Q: What does r2SCAN+rVV10 give for CF3C2H4SH adsorbed on amorphous HfO2 with 6.7 OH/nm² (1.19 nm² surface unit cell) (remark: one patch of a glass that a learned potential made)?
A: The closest S···Hf contact, S of the molecule to Hf of the surface is 2.83 Å, the closest F···Hf contact, F of the molecule to Hf of the surface is 2.64 Å, the closest H···O contact, H of the molecule to O of the surface is 1.94 Å and the q_Bader of the adsorbed molecule is -0.01 e.